First-principles data

[DFT-HSE06] PrAlGeH (P4/nmm, no. 129) (remark: 4f levels left out): calculated E_g = 0.00 eV
[DD-r2SCANH with spin-orbit coupling] defect chalcopyrite mercury gallium telluride: calculated E_g = 1.27 eV